DFT results

Within r2SCAN, Y5MgAl4 (P4/mmm) is found to have a reflectance (450 nm) of 58 %, a reflectance (550 nm) of 60 %, a reflectance (633 nm) of 61 % and a reflectance (650 nm) of 61 %.